Simulation summary

B3LYP-D4/C-PCM run on aqueous Si–O cleavage intermediate of Si(OSiH3)(OH)2-OSiH3 (cluster model for SiO2) with OH⁻ as the attacking species, 3 further explicit waters, etchant at 1 mol/L, associative path; at this point: adduct finished: Si-O distance (bond to the leaving group) = 1.793 Å
B3LYP-D4/C-PCM run on first intermediate in the aqueous cleavage of the Si-O bond of SiF3-OSiH3 (a cluster model of SiO2) by HF with acetic acid, 3 further explicit waters, etchant at 1 mol/L, its parts already together, associative path; at this point: adduct finished: Si-O distance (bond to the leaving group) = 1.643 Å
B3LYP-D4/C-PCM run on second intermediate in the aqueous cleavage of the Si-O bond of SiF3-OPO(OH)2 (a cluster model of phosphosilicate glass) by HF, 3 further explicit waters, etchant at 1 mol/L, associative path; at this point: adduct finished: Si-O distance (bond to the leaving group) = 1.799 Å
B3LYP-D4/C-PCM run on intermediate in the aqueous cleavage of the Si-O bond of Si(CH2SiH3)(OH)2-OSiH3 (a cluster model of a low-k film or a silane's monolayer) by water, 3 further explicit waters, in pure water, associative path; at this point: adduct finished: Si-O distance (bond to the leaving group) = 1.772 Å
B3LYP-D4/C-PCM run on second intermediate in the aqueous cleavage of the Si-O bond of Si(NH2)2(OH)-OSiH3 (a cluster model of silicon oxynitride) by acid hydrolysis with H3O⁺, 3 further explicit waters, etchant at 1 mol/L, associative path; at this point: adduct finished: Si-O distance (bond to the leaving group) = 1.664 Å
B3LYP-D4/C-PCM run on first transition state in the aqueous cleavage of the Si-O bond of Si(OH)3-OZr(OH)3 (a cluster model of a silicate of Zr) by water, 3 further explicit waters, in pure water, associative path; at this point: Si-O forms and H transfer finished: Si-O distance (bond to the leaving group) = 1.706 Å, magnitude of the imaginary frequency = 498 cm-1, Si-O distance (forming bond) = 1.918 Å, angle between the forming bond and the bond to the leaving group = 86 degrees
B3LYP-D4/C-PCM run on first activated complex formed when an aqueous OH⁻ ion breaks the silicon–oxygen bond of the SiO2 model compound Si(OH)3-OSiH3, 1 further explicit water, etchant at 1 mol/L, associative path; at this point: Si-O forms and H transfer finished: Si-O distance (bond to the leaving group) = 1.672 Å, magnitude of the imaginary frequency = 208 cm-1, Si-O distance (forming bond) = 2.368 Å, angle between the forming bond and the bond to the leaving group = 175 degrees
B3LYP-D4/C-PCM run on the second transition state in the aqueous cleavage of the Si-O bond of Si(OSiH3)3-OH (a cluster model of SiO2) by HF with HCl, 3 further explicit waters, etchant at 1 mol/L, its parts already together, associative path; at this point: H transfer finished: Si-O distance (bond to the leaving group) = 1.690 Å, magnitude of the imaginary frequency = 490 cm-1